First-principles data

At the hybrid DFT (HSE06) level, YZrIn2 (Fm-3m) shows a volume of 24.0 Å³/atom. According to DFT (r2SCAN), LaPtNiSn (R3m, No. 160) has a density of states within about 0.2 eV of the Fermi level of 0.566 states/eV per atom, a mean Fermi velocity of 4.946 10⁵ m/s, a Drude plasma energy (mean over directions) of 4.611 eV, a Drude plasma energy (in the basal plane) of 5.235 eV, a Drude plasma energy (along c) of 2.993 eV and a resistivity times mean free path, ρλ (mean over directions) of 13.91 10⁻¹⁶ Ω m². According to r2SCAN0+SOC, PbB2SnO6 (R-3, No. 148) (ε_[0001] = +1%, uniaxial) has a calculated smallest direct gap of 6.333 eV. According to DFT (r2SCAN), chalcopyrite MgGeSb2 has a density of 4.495 g/cm³, a mean distance to the nearest neighbour of 2.697 Å, a lattice constant a of 6.428 Å, a lattice constant c of 12.18 Å and a mean distance from the Sb site to its 4 nearest neighbours of 2.737 Å. According to DFT (PBEsol), ZnSe (R3m, No. 160) has a lattice constant a of 3.981 Å, a lattice constant c of 58.63 Å, a density of 5.362 g/cm³ and a mean distance to the nearest neighbour of 2.439 Å. When ZnSe (cubic, F-43m) is measured, the density is 5.266 g/cm³ (300 K). According to HLE17, Cs2ZnTiTe4 (I-42m, No. 121) has a calculated band gap of 1.47 eV. According to PBEsol+D4, CsCl2 (I4/mmm, No. 139) (remark: without LO-TO splitting) has a highest zone-center phonon of 346 cm-1. According to TM, TiCu4 (I4/m) has a volume of 12.2 Å³/atom. At the r2SCAN+rVV10 level, Mo2SSe2Te (P3m1) (on the lattice of Hf2SSe2Te) shows a lowest optical phonon at the zone centre (negative if imaginary) of 13.03 cm⁻¹. At the DFT (r2SCAN) level, ZnGa2GeN4 (I-42m, No. 121) (+1.5% equibiaxial strain in (001)) shows a mean lattice thermal conductivity at 300 K of 75.23 W/(m K), a lattice thermal conductivity across the c axis at 300 K of 74.57 W/(m K), a lattice thermal conductivity along the c axis at 300 K of 76.54 W/(m K) and a mean lattice thermal conductivity at 300 K with a single isotope of each element of 82.44 W/(m K). According to SevenNet-0 (machine-learned potential), AlB3Sb4 (R3m, No. 160) has a volume of 20.6 Å³/atom. According to SOGGA, Mg3BeSe4 (P-43m) has a formation energy of -0.99 eV/atom. At the vdW-DF2 level, In4SbPBi2 (I-4, No. 82) shows a volume of 38.8 Å³/atom. According to MACE-MPA-0 (machine-learned potential), Ga2Sb2TeS3Se2 (P1) has a formation energy of -0.35 eV/atom. At the hybrid DFT (HSE06) level, ZrTi5W2Zn4 (I4/mmm, No. 139) shows a volume of 16.3 Å³/atom. At the MACE-MPA-0 (machine-learned potential) level, MgGa2Se4 (Fd-3m, No. 227) (lattice parameters set to MgSc2Se4 values) (remark: without LO-TO splitting) shows a highest zone-center phonon of 209 cm-1. According to optB88-vdW, Pb5SnS5Te (P3m1) (remark: doubtful: it includes the strain energy of another functional's geometry) has a formation energy of -0.57 eV/atom. At the evGW0@PBEsol level, CdSnZn2Te4 (I-4, No. 82) shows a calculated band gap of 0.91 eV. At the DFT (PBEsol) level, Pb3GeS3Se (R3m, No. 160) shows a volume of 24.6 Å³/atom. At the DFT (PBEsol) level, ordered In0.25Al0.75Sb (Pmm2, No. 25) (ε_[100] = +0.8%, uniaxial) (remark: without LO-TO splitting) shows a highest zone-center phonon of 322 cm-1. At the hybrid DFT (HSE06) level, NaCaSeCl (R3m, No. 160) (lattice parameters set to NaSrSeCl values) shows a calculated band gap of 3.61 eV. According to PET-OMat-S (machine-learned potential), Mo4GaGeC2 (P-6m2, No. 187) has an elastic constant C44 of 115.2 GPa, a Poisson's ratio (Hill average) of 0.320, a longitudinal speed of sound in a polycrystal of 5.928 km/s, a transverse speed of sound in a polycrystal of 3.049 km/s and an elastic Debye temperature of 427.8 K. According to PET-OMAD-S (machine-learned potential), In3Al3As2N3Sb (Cm, No. 8) (remark: doubtful: the cell and its end members may not have kept one structure) has an energy of mixing from In3Al3As5Sb and In3Al3N5Sb in the Cm structure of 155.5 meV/atom. At the LAK level, BeAu2 (I4/mmm, No. 139) shows a density of states within about 0.2 eV of the Fermi level of 0.257 states/eV per atom and a mean Fermi velocity of 10.76 10⁵ m/s.